Calculations on InVNAs (P3m1) with LDA (remark: doubtful) yield a cell volume per atom of 16.3 Å^3/atom.